We ran r2SCAN+SOC on the Bi_{Pb} defect (site 4 of 4) in MgPb4S2Se3 (No. 8) (substituted fraction x = 1/12) (remark: doubtful: it includes the strain energy of another functional's geometry) and found that its substitutional energy is 1.03 eV. When the (001) surface plane of Ag5Pd4 (No. 139) (4.0 Å thin film) is calculated with DFT (r2SCAN), the average nearest-neighbour interatomic distance is 2.747 Å, the slab thickness between the outermost nuclei is 2.209 Å and the min. internuclear distance is 2.714 Å. When a neutral Al-on-Cu antisite in Ni3CuAl4 (Im-3m) (32-atom cell, from the pure elements) is calculated with hybrid DFT (HSE06) (remark: doubtful: it includes the strain energy of another functional's geometry), the ΔE_f is 1.03 eV. When ordered HgSe0.5Te0.5 (No. 31) is calculated with DFT (PBEsol), the mean atomic volume is 31.6 Å^3/atom. We ran DFT (r2SCAN) on Ge3La (No. 166) and found that its DOS near E_F (about ±0.4 eV) is 0.455 states/eV per atom. We ran DFT (r2SCAN) on a (010) film of ScHf5C6 (about 10 Å thick ({110} on the underlying cubic axes)) and found that its DOS near E_F (about ±0.2 eV) is 0.346 states/eV per atom. When a neutral Sn vacancy in Sc5Ga2Sn (Fmmm) (32-atom cell, from the pure elements) is calculated with MACE-MPA-0 (machine-learned potential), the ΔE_f is 3.50 eV. We ran BEEF-vdW on a neutral N interstitial in Ta2VPd9 (P4/mmm) (24-atom cell) (remark: not the ground state) and found that its DOS near E_F (about ±0.4 eV) is 0.685 states/eV per atom, its spin polarisation in the vicinity of the Fermi level is 31.48 %, its net μ_spin per cell is 4.022 μB and its largest local spin magnetic moment μ_spin is 1.761 μB. When Y2Sc3SiTe5 (C2/m) is calculated with hybrid DFT (HSE06) (remark: doubtful: it includes the strain energy of another functional's geometry), the E_mix (ref. Sc5SiTe5 and Y5SiTe5, both C2/m) is 21.37 meV/atom. When Bi substituting for S (site 2 of 7) in Ag4HgGe2S7 (Cc) (1 in 14) is calculated with DFT (LDA) (remark: doubtful), the net μ_spin per cell is 0.204 μB and the largest local spin magnetic moment μ_spin is 0.098 μB. We ran DFT (r2SCAN) on CGe9 (No. 160) and found that its E_form is 0.28 eV/atom. When K3O9ScTa2 (No. 164) is calculated with MACE-MPA-0 (machine-learned potential), the bulk modulus B is 125 GPa. We ran PET-OMat-S (machine-learned potential) on the S_{Sb} defect in CaHSbZn (No. 160) (substituted fraction x = 1/8) and found that its substitutional energy is -0.61 eV. When the (001) surface plane of RhV4 (No. 12) (13.1 Å thin film) is calculated with HISS, the DOS near E_F (about ±0.2 eV) is 0.566 states/eV per atom. We ran DFT (PBEsol) on the Bi_{S} defect (next to 3 Pt) in a sheet of Pt3S2Se6V (substituted fraction x = 1/6) and found that its net μ_spin per cell is 2.007 μB and its largest local spin magnetic moment μ_spin is 0.896 μB. When ordered W0.5Mo0.5VSe4 (No. 8) is calculated with MACE-MPA-0 (machine-learned potential) (remark: doubtful: it includes the strain energy of another functional's geometry), the E_form is -0.64 eV/atom. We ran rev-vdW-DF2 on Ga substituting for Al (10-fold site) in PdAl2 (Pnma) (1 in 16) and found that its DOS near E_F (about ±0.4 eV) is 0.220 states/eV per atom. We ran DFT (LDA) on InAlAsSb (Pmmn) and found that its DOS near E_F (about ±0.4 eV) is 0.394 states/eV per atom. When the P_{N} defect in N2Sc3Sn (No. 194) (substituted fraction x = 1/12) is calculated with SG4, the DOS near E_F (about ±0.4 eV) is 0.264 states/eV per atom. We ran hybrid DFT (HSE06) on the (001) surface plane of barium triselenide (No. 63) (8.8 Å thin film) and found that its E_surf is 0.21 J/m². We ran DFT (PBEsol) on Ti2NbPd8 (C2/m) and found that its bulk modulus B is 201 GPa. When the (110) surface of Ti4AuIn3 (P4/mmm) (8.3 Å film) is calculated with DFT (LDA), the DOS near E_F (about ±0.2 eV) is 1.354 states/eV per atom. We ran r2SCAN+SOC on the P_{Bi} defect in Bi2LaY (No. 166) (substituted fraction x = 1/14) (remark: doubtful: it includes the strain energy of another functional's geometry) and found that its substitutional energy is -0.86 eV. When the (100) surface plane of Al3Ca2Ir2 (No. 12) (9.4 Å thin film) is calculated with N12, the DOS near E_F (about ±0.2 eV) is 0.589 states/eV per atom. When Al6Co2Ni2RhRu (No. 25) is calculated with HISS, the calculated bandgap energy is 0.00 eV. When a 2D sheet of HSe2Y (No. 11) (1L) is calculated with HSE06+D3, the CBM depth below vacuum is 3.89 eV. We ran DFT (PBEsol) on the (11-20) surface of AuSnBi (P3m1) (8.4 Å film) and found that its DOS near E_F (about ±0.2 eV) is 0.599 states/eV per atom. When the Al_{Hf} defect in AlB2-type hafnium diboride (12.5% Al-doped) is calculated with DFT (r2SCAN), the DOS near E_F (about ±0.4 eV) is 0.086 states/eV per atom. We ran DFT (r2SCAN) on the neutral H_{i} defect in iron phosphate (No. 2) (36 atoms/cell) (remark: doubtful) and found that its net μ_spin per cell is 0.092 μB and its largest local spin magnetic moment μ_spin is 3.973 μB. We ran DFT (LDA) on the (10-10) surface plane of BaPd2Sb2Zr (No. 164) (11.8 Å thin film) and found that its E_surf is 1.32 J/m². When the (100) surface plane of NbTi (No. 129) (13.0 Å thin film) is calculated with DFT (PBEsol), the E_vac − E_F is 3.60 eV. We ran DFT (r2SCAN) on Sb substituting for Te in Na3TeF (R-3m) (1 in 7) and found that its substitutional energy is 2.68 eV.